Nb2Ni3Si (P4332) by DFT (r2SCAN) => net moment 0.47 μB/atom
Na2CaPd2 (I4/mmm) by DFT (r2SCAN) => density 4.29 g/cm³, energy above competing phases 156 meV/atom, cohesive energy 2.76 eV/atom, states at Fermi level 0.35 per eV per atom
K2Na7Ti3AlAs8 (C2) by DFT-PBEsol => calculated least direct gap 0.56 eV
Ti2WC3 (P-3m1) by DFT (r2SCAN) => energy of formation -0.67 eV/atom
LiCa3SbO6 (R-3c) by DFT (r2SCAN) => energy of formation -2.66 eV/atom
Ca3Cd2As2S2 (R-3m) by r2SCAN+rVV10 => volume 23.5 Å³/atom
magnesium fluoride (Pnma) by r2SCAN+rVV10 => density 3.08 g/cm³, energy above competing phases 97 meV/atom, cohesive energy 4.97 eV/atom; vs experiment: MgF2 (P42/mnm): density 3.18 g/cm³ (Irtran 1), cohesive energy 4.91 eV per atom (heats of formation)
MnCo5Pt4 (510) (C2/m), slab: large by RPBE => adsorption energy of O by RPBE 0.03 eV
ordered ZnIn2Se3.75S0.25 (P3m1) by DFT (r2SCAN) => energy of formation -0.69 eV/atom
Be3WN4 (Pmn2_1) by DFT (r2SCAN) => energy of formation -0.98 eV/atom
fcc lanthanum by r2SCAN+rVV10 => energy of formation 0.01 eV/atom
LiBaCuSiTe4 (I-4) by hybrid DFT (HSE06) => volume 31.0 Å³/atom
MgSb2 (103) (Immm) by r2SCAN+rVV10 => work function 4.10 eV
SrCaMgGeSiO7 (P21) by r2SCAN+rVV10 => volume 13.6 Å³/atom
Sr6Ce2O9 (Cmcm), gap: HSE06, wavelength: 589, thickness: 500 by r2SCAN with independent particles and HSE06's gap, at 589 nm => refractive index at 589 nm, if that lies below the direct gap 1.90, birefringence at 589 nm, if that lies below the direct gap 0.018
Sn12V5S22 (P-1) by r2SCAN+rVV10 => density 4.73 g/cm³, energy above competing phases 47 meV/atom, cohesive energy 4.15 eV/atom, states at Fermi level 0.23 per eV per atom
delafossite AuAlO2 (01-15) (R-3m) by DFT (r2SCAN) => surface energy 1.30 J/m2
Li2MgNi3O8 (P4_332) by DFT (r2SCAN) => calculated band gap 1.63 eV
LaNi2Ir3 (P6/mmm) by DFT-PBEsol => bulk modulus 222 GPa
Hf3Co8Ni4 (Fm-3m) by DFT (r2SCAN) => net moment 0.78 μB/atom
TiTaAuN (P-3m1) by DFT-PBEsol => shear modulus 66 GPa, Young's modulus 180 GPa
Li17MnTiTa17O36 (Cm) by DFT (r2SCAN) (remark: the magnetic order is undecided) => largest atomic moment 4.09 μB, magnetisation 0.08 T
yttrium orthoaluminate (Ia-3) by DFT (r2SCAN) => shear modulus 89 GPa, Young's modulus 228 GPa
NaBa2Th2Os6Si6 (I4/mmm) by DFT (r2SCAN) => density 9.09 g/cm³, cohesive energy 6.17 eV/atom, states at Fermi level 0.623 per eV per atom